Computed values

Formula, Case, Functional, Remark, Energy change from the start of the path to s = 1.77 Å [meV per 4-atom cell], Energy change from the start of the path to s = 2.27 Å [meV per 4-atom cell], Energy change from the start of the path to s = 2.65 Å [meV per 4-atom cell]
"2D SiGeS2 (SnS prototype), top Si+S, bottom Ge+S", "polarization flipped uniformly across the cell, lattice held fixed, s = path length covering all atoms", r²SCAN+rVV10, "not checked against measurements; the gap closes away from the polar form, so it's sensitive to the k-mesh", 914.3, 336.4, 0.0